crystal; symmetry; case; expt.; method; remark; result
HfRb₂Br₄I₂; C2/m; ε_[010] = -2.4%, uniaxial; -; N12; -; "average high-frequency dielectric constant 3.488; polarization-averaged long-wavelength refractive index 1.868"
HfO2; Pbcn; -; HfO2 (phase not stated): electronic permittivity = 4 (from refractive index squared), refractive index = 1.95 (infrared); r²SCAN+D3(BJ)-ATM; -; "average high-frequency dielectric constant 4.384; polarization-averaged long-wavelength refractive index 2.094"
ordered In₀.₂Ga₀.₈As; I-4m2; -; -; r²SCAN+D4; doubtful; "average high-frequency dielectric constant 11.85; polarization-averaged long-wavelength refractive index 3.442"
Ca₂BaBr₆; P-31m; -; -; r²SCAN+D4; -; "average high-frequency dielectric constant 2.887; polarization-averaged long-wavelength refractive index 1.699; optical anisotropy Δn (n_e − n_o) -0.018"
ZnC4H4Se4; C2; -; -; r2SCAN; -; "average high-frequency dielectric constant 4.022; polarization-averaged long-wavelength refractive index 2.006"
Al₂GaInN₄; Cm; -; -; r²SCAN+D3(BJ); -; "average high-frequency dielectric constant 5.222; polarization-averaged long-wavelength refractive index 2.285"
WNa₃O₃F₃; R3; -; -; r²SCAN+D3(BJ); -; "average high-frequency dielectric constant 2.417; polarization-averaged long-wavelength refractive index 1.554; optical anisotropy Δn (n_e − n_o) -0.082"
post-perovskite MgGeO₃; Cmcm; -; MgGeO3 (phase not stated): refractive index = 1.759 (at 589 nm, greatest principal value); PBEsol; -; "average high-frequency dielectric constant 4.020; polarization-averaged long-wavelength refractive index 2.005"
ZrSr₄Ba₂O₈; I4/mmm; -; -; r²SCAN+D3(BJ); -; "average high-frequency dielectric constant 3.498; polarization-averaged long-wavelength refractive index 1.870; optical anisotropy Δn (n_e − n_o) -0.001"
RbICl; P-1; -; -; PBEsol; -; "average high-frequency dielectric constant 3.326; polarization-averaged long-wavelength refractive index 1.824"
Ba₂AsTaO₆; Fm-3m; -; -; PBEsol; -; "average high-frequency dielectric constant 6.184; polarization-averaged long-wavelength refractive index 2.487; optical anisotropy Δn (n_e − n_o) 0.000"
BeLiVO4; I-4; -; -; r²SCAN+D3(BJ)-ATM; -; "average high-frequency dielectric constant 3.352; polarization-averaged long-wavelength refractive index 1.831; optical anisotropy Δn (n_e − n_o) -0.013"
PbB₂ZrSO₅; P1; -; -; r2SCAN; -; "average high-frequency dielectric constant 4.463; polarization-averaged long-wavelength refractive index 2.112"
AgLaCs₂I₆; P-3m1; -; -; PBEsol; -; "average high-frequency dielectric constant 4.250; polarization-averaged long-wavelength refractive index 2.062; optical anisotropy Δn (n_e − n_o) 0.038"
NaK₂H₂F; Cm; -; -; r²SCAN+D3(BJ); -; "average high-frequency dielectric constant 2.423; polarization-averaged long-wavelength refractive index 1.557"
Hg₂SnRb₂Te₄; C2/m; -; -; PBEsol; doubtful; "average high-frequency dielectric constant 10.98; polarization-averaged long-wavelength refractive index 3.314"
Al₂Ga₂InP₅; I-4m2; -; -; PBEsol; doubtful; "average high-frequency dielectric constant 9.821; polarization-averaged long-wavelength refractive index 3.134"
InMg₂SbN₄; Pmn2₁; -; -; AK13; -; "average high-frequency dielectric constant 4.962; polarization-averaged long-wavelength refractive index 2.228"
AlLuO3; P-6m2; -; AlLuO3 (Pnma): refractive index = 1.94 (298 K, Ce-activated); LDA; -; "average high-frequency dielectric constant 3.388; polarization-averaged long-wavelength refractive index 1.841; optical anisotropy Δn (n_e − n_o) 0.230"
Li6Cl2I3Br; P1; -; -; PBEsol; -; "average high-frequency dielectric constant 3.056; polarization-averaged long-wavelength refractive index 1.748"
AlCdAsS; R3m; -; -; PBEsol; doubtful; "average high-frequency dielectric constant 7.898; polarization-averaged long-wavelength refractive index 2.810"
Cs₂Sr₂PBi; P4mm; +3% biaxial strain parallel to (100), zero out-of-plane strain; -; r2SCAN; doubtful; "average high-frequency dielectric constant 5.701; polarization-averaged long-wavelength refractive index 2.388"
AgRbO₂; C2/c; -; -; AK13; -; "average high-frequency dielectric constant 3.502; polarization-averaged long-wavelength refractive index 1.871"
InLi₂NaP₂; P-3m1; -; -; PBEsol; doubtful; "average high-frequency dielectric constant 13.30; polarization-averaged long-wavelength refractive index 3.647"